DFT results

crystal & space group & theory & result \\
\hline
LaPt4Zn & P-6m2 & DFT-r2SCAN & B0 172 GPa \\
La5RhGa2 & #55 & DFT-r2SCAN & cell volume per atom 29.6 A^3/atom \\
HfTiCu2 & #59 & DFT-r2SCAN & magnetization 0.27 T; DOS spin polarization at EF 20 % \\
Ni4Al3Si & #146 & DFT-r2SCAN & imaginary part of the interband dielectric function at 0.5 eV 5.4; imaginary part of the interband dielectric function at 0.75 eV 11; imaginary part of the interband dielectric function at 1 eV 29; imaginary part of the interband dielectric function at 1.25 eV 28; imaginary part of the interband dielectric function at 1.5 eV 21; imaginary part of the interband dielectric function at 2 eV 16 \\
Rb2HfAs2S6 & #147 & r2SCAN+rVV10 & electron eff. mass (ab plane) 2.8 m_e; electron effective mass along c 1.9 m_e \\
CrTi2S6 & C2/m & r2SCAN+rVV10 & magnetization 0.16 T; DOS spin polarization at EF 34 % \\
Y2Pd3ZnGe4 & #115 & DFT-r2SCAN & 4d-projected electron count per Y site in the occupied bands 2.0; EF-referenced center of mass of the occupied Y 4d partial DOS -2.51 eV; 4d-projected electron count per Pd site in the occupied bands 9.3; EF-referenced center of mass of the occupied Pd 4d partial DOS -3.78 eV; 3d-projected electron count per Zn site in the occupied bands 9.9; EF-referenced center of mass of the occupied Zn 3d partial DOS -7.62 eV \\
HfPdGe & #11 & DFT-r2SCAN & elastic stiffness constant C44 92.1 GPa; elastic stiffness constant C55 85.7 GPa; elastic stiffness constant C66 94.9 GPa; elastic stiffness constant C15 -2.9 GPa; elastic stiffness constant C25 -2.2 GPa; elastic stiffness constant C35 3.1 GPa \\
SrMg2Al & #63 & DFT-r2SCAN & B0 33 GPa \\
La2ScRh4Si3 & P-4m2 & DFT-r2SCAN & 5d-projected electron count per La site in the occupied bands 2.1; EF-referenced center of mass of the occupied La 5d partial DOS -2.64 eV; 4f-projected electron count per La site in the occupied bands 0.2; EF-referenced center of mass of the occupied La 4f partial DOS -2.07 eV; 3d-projected electron count per Sc site in the occupied bands 1.8; EF-referenced center of mass of the occupied Sc 3d partial DOS -2.39 eV \\
TiPd6Au & #123 & DFT-r2SCAN & main component Vzz of the EFG tensor at Ti -1.80 ×10²¹ V/m²; (Vxx − Vyy)/Vzz at the Ti site 0.00; magnitude of CQ(Ti) 10.8 MHz; position of the highest-frequency peak in the titanium NQR spectrum 2.31 MHz \\
RaBrCl & Pnma & r2SCAN+rVV10 & mh* along c 1.3 m_e; hole eff. mass (b direction) 2.1 m_e; a-axis hole mass mh,a 3.4 m_e \\